Computed values

Task: estimate the DFT (LDA) result for a neutral Ga-on-Mn antisite in TaMn4Ga (F-43m) (24-atom cell, from the pure elements) (remark: doubtful: it includes the strain energy of another functional's geometry).
Answer: ΔE_f -0.13 eV